Simulation summary

[LAK] SbH4I (space group P4/nmm) (remark: doubtful: it includes the strain energy of another functional's geometry): energy of formation = 0.1 eV/atom
[PBEsol] Mn2FeAs (space group F-43m), V_Mn[0] center (next to 4 Fe and 4 Mn), 32-atom cell (remark: doubtful): mean outward shift of the defect site's first shell of neighbours = 0.053 Å, largest shift of a host atom = 0.066 Å
[HSE12s] Hf3TaNb2C6 (space group C2/m): calculated band gap = 0.0 eV
[MS0] RbNbCl6 (space group R-3): hole mass (harmonic mean over directions) = 7.130 m_e
[MACE-MPA-0 (machine-learned potential)] LiGaSi2O6 clinopyroxene (space group C2/c), Bi_Si center, 1 in 8: substitution energy = 6.9 eV
[r2SCAN] Ca4Mg3 (space group R-3), (10-10) surface, 8.6 Å film: mean distance to the nearest neighbour = 3.359 Å, distance between the film's outermost nuclei = 7.979 Å, shortest distance between two atoms = 3.259 Å
[r2SCAN] ZnTiN2 (space group Pna21), V substituting for Ti, 1 in 8: substitution energy = 1.8 eV
[r2SCAN] Ru3Pt2Ag (space group Cm), (010) surface, 4.1 Å film: mean distance to the nearest neighbour = 2.545 Å, distance between the film's outermost nuclei = 2.895 Å, shortest distance between two atoms = 2.320 Å